Ge [P43212], Au substituting for Ge (site 1 of 2), 1 in 48
functional: vdW-DF2
computed HOMO-LUMO gap: 0.000 eV

orthorhombic La<sub>3</sub>BiO<sub>7</sub> [Cmcm, orthorhombic], point defect Ba<sub>La</sub> (7-fold site), sublattice concentration 1/12
functional: PBEsol
computed HOMO-LUMO gap: 0.000 eV

orthorhombic KSrBrI<sub>2</sub> [Cmcm, orthorhombic], point defect S<sub>Br</sub>, S doping level: 16.7%
functional: HISS
computed HOMO-LUMO gap: 2.473 eV
cell spin magnetic moment: 1 Bohr magnetons
maximum atom-resolved spin moment: 0.811 Bohr magnetons

hexagonal ordered Sn<sub>0.5</sub>Ge<sub>0.5</sub> [P-6m2, hexagonal], point defect V<sub>Sn</sub><sup>0</sup> (site 2 of 3), simulation box of 36 atoms
functional: rSCAN
remark: doubtful: the moment doesn't fit the electron count, so bands are partly filled on this k-mesh
computed HOMO-LUMO gap: 0.000 eV

monoclinic TeAsI [C2/m, monoclinic], point defect Se<sub>As</sub>, sublattice concentration 1/12
functional: LDA
computed HOMO-LUMO gap: 0.000 eV

cubic K<sub>2</sub>SrNiN<sub>6</sub>O<sub>12</sub> [Fm-3, cubic], point defect V<sub>N</sub><sup>0</sup>, simulation box of 44 atoms
functional: PBEsol
computed HOMO-LUMO gap: 0.231 eV

palmierite-type Ba<sub>3</sub>Nb<sub>2</sub>O<sub>8</sub>, point defect Si<sub>O</sub> (2-fold site), sublattice concentration 1/32
functional: r2SCAN
computed HOMO-LUMO gap: 1.494 eV

trigonal ordered HgSe<sub>0.5</sub>Te<sub>0.5</sub> [P3m1, trigonal], point defect Br<sub>Te</sub> (site 1 of 3), sublattice concentration 1/9
functional: WC
computed HOMO-LUMO gap: 0.000 eV

rhombohedral BFO [R3c, rhombohedral], vanadium incorporated on the Bi sublattice, sublattice concentration 1/8
functional: DD-RSH-CAM
computed HOMO-LUMO gap: 3.731 eV
cell spin magnetic moment: 2 Bohr magnetons
maximum atom-resolved spin moment: 4.335 Bohr magnetons

CaSc4NiO8 [R3m], neutral Ni vacancy, 56-atom cell
functional: PBEsol
computed HOMO-LUMO gap: 0.456 eV

monoclinic MgZnSnO<sub>4</sub> [Cm, monoclinic]
functional: TPSS
computed HOMO-LUMO gap: 0.467 eV

Eu2SiS4 [P21/m]
functional: SOGGA
computed HOMO-LUMO gap: 0.000 eV

tetragonal In<sub>3</sub>NP<sub>2</sub> [I-4m2, tetragonal], point defect S<sub>P</sub>, sublattice concentration 1/10
functional: r2SCAN
computed HOMO-LUMO gap: 0.000 eV

trigonal ordered Cd<sub>0.75</sub>Zn<sub>0.25</sub>S<sub>0.75</sub>Te<sub>0.25</sub> [P3m1, trigonal]
functional: HSEsol
computed HOMO-LUMO gap: 0.486 eV

cubic Cs<sub>2</sub>KCrBr<sub>6</sub> [Fm-3m, cubic], point defect V<sub>Br</sub><sup>0</sup>, simulation box of 30 atoms
functional: DD-RSH-CAM
computed HOMO-LUMO gap: 3.860 eV
cell spin magnetic moment: 10 Bohr magnetons
maximum atom-resolved spin moment: 3.693 Bohr magnetons

LiSr2AgO4 [P4/mmm], neutral Ag vacancy, 32-atom cell
functional: HSE06
computed HOMO-LUMO gap: 1.105 eV
cell spin magnetic moment: 3 Bohr magnetons
maximum atom-resolved spin moment: 0.665 Bohr magnetons

monoclinic dibarium titanate, point defect Ga<sub>Ti</sub>, sublattice concentration 1/4
functional: DD-PBE0
computed HOMO-LUMO gap: 3.271 eV
cell spin magnetic moment: 1 Bohr magnetons
maximum atom-resolved spin moment: 0.736 Bohr magnetons

tetragonal AgCu<sub>2</sub>BiF<sub>8</sub> [I-4, tetragonal], point defect V<sub>Cu</sub><sup>0</sup> (site 1 of 2), simulation box of 24 atoms
functional: HSEsol
computed HOMO-LUMO gap: 2.342 eV
cell spin magnetic moment: 3 Bohr magnetons
maximum atom-resolved spin moment: 0.824 Bohr magnetons

Y<sub>2</sub>GeCl<sub>2</sub>, point defect S<sub>Cl</sub> in a sheet, sublattice concentration 1/14
functional: rev-vdW-DF2
computed HOMO-LUMO gap: 0.000 eV

triclinic Mg<sub>5</sub>SbZn<sub>3</sub>S<sub>9</sub> [P1, triclinic], pair in the middle configuration
functional: LDA
computed HOMO-LUMO gap: 0.516 eV

SrCu2B2O6 [I4/mcm], Ba substituting for Sr, 1 in 4
functional: PBEsol
remark: not the ground state
computed HOMO-LUMO gap: 0.113 eV

rhombohedral Y<sub>3</sub>ScO<sub>6</sub> [R-3, rhombohedral], point defect P<sub>O</sub> (site 2 of 2), sublattice concentration 1/24
functional: CAM-B3LYP
computed HOMO-LUMO gap: 4.565 eV
cell spin magnetic moment: 1 Bohr magnetons
maximum atom-resolved spin moment: 0.534 Bohr magnetons

monoclinic TiGa<sub>2</sub>F<sub>8</sub> [C2/m, monoclinic], point defect Ge<sub>Ga</sub>, sublattice concentration 1/6
functional: DSH
computed HOMO-LUMO gap: 3.707 eV
cell spin magnetic moment: 1 Bohr magnetons
maximum atom-resolved spin moment: 0.778 Bohr magnetons

triclinic YFe<sub>4</sub>P<sub>10</sub>Se<sub>2</sub> [P1, triclinic], well-separated dopants
functional: HSE06
computed HOMO-LUMO gap: 0.000 eV

triclinic Ca<sub>3</sub>Zr<sub>3</sub>Te<sub>3</sub>S<sub>2</sub>O<sub>16</sub> [P1, triclinic], dopants close together
functional: PBEsol
computed HOMO-LUMO gap: 0.605 eV

tetragonal VGeO<sub>4</sub> [I-4, tetragonal], point defect Vac<sub>O</sub><sup>0</sup>, simulation box of 30 atoms
functional: HSE06
computed HOMO-LUMO gap: 1.250 eV
cell spin magnetic moment: 5 Bohr magnetons
maximum atom-resolved spin moment: 0.885 Bohr magnetons

orthorhombic magnesium selenate (MgSeO<sub>4</sub>) [Pnma, orthorhombic], point defect H<sub>O</sub> (site 3 of 3), sublattice concentration 1/32
functional: PBEsol
computed HOMO-LUMO gap: 0.721 eV

orthorhombic Cs<sub>4</sub>Au<sub>3</sub>Ag [Pmm2, orthorhombic], point defect V<sub>Au</sub><sup>0</sup> (site 3 of 3), simulation box of 32 atoms
functional: r2SCAN
computed HOMO-LUMO gap: 0.000 eV

rhombohedral KInH [R-3m, rhombohedral]
functional: HSE06
computed HOMO-LUMO gap: 0.000 eV

Sb4Te3 [R-3m], S substituting for Te (3-fold site), 3.7% S
functional: PBEsol
computed HOMO-LUMO gap: 0.000 eV

triclinic NaCuZr<sub>2</sub>F<sub>11</sub> [P-1, triclinic]
functional: HSE06
computed HOMO-LUMO gap: 5.097 eV
maximum atom-resolved spin moment: 0.850 Bohr magnetons

cubic HfRh<sub>3</sub>B [Pm-3m, cubic], point defect V<sub>Rh</sub><sup>0</sup>, simulation box of 35 atoms
functional: PBEsol
computed HOMO-LUMO gap: 0.000 eV